DFT results

formula	space group	theory	remark	result
Ba2TeBr2F	Ibam	r²SCAN+rVV10	-	site moments (Te) 0.06 μB
Sr2CaLaO4	P2/m, #10	r2SCAN	-	mean Bader charge (Sr) 1.42 e; mean Bader charge (Ca) 1.49 e; mean Bader charge (La) 1.75 e; mean Bader charge (O) -1.52 e
TiVMnFe	P4mm, #99	r2SCAN	-	volume 13 Å³ per atom
K2CeTe3O12	R-3m	r2SCAN	-	nearest neighbours (Te–O) 1.87 Å; nearest neighbours (Ce–O) 2.22 Å; nearest neighbours (K–O) 3.02 Å
ScNbFe2	Fm-3m, #225	r2SCAN	-	plasma frequency 3.35 eV; rms Fermi velocity 3.29 ×10⁵ m/s; resistivity times mean free path 16.1 ×10⁻¹⁶ Ω m²
Ni9Ga2S2	I-4m2, #119	r2SCAN	metallic, and in good metals electrons carry most of the heat	bulk over shear modulus 2.51; longitudinal sound speed 5.73 km/s; transverse sound speed 2.92 km/s; mean sound speed 3.27 km/s; Debye temperature 426 K; minimum lattice thermal conductivity 1.2 W/(m K)
MgZnS2	Pna21, #33	r2SCAN	-	quadrupole coupling size (Zn) 0.442 MHz; highest NQR line (Zn) 0.130 MHz
In7Sn3Bi2	P2/m	r2SCAN	-	volume 28 Å³ per atom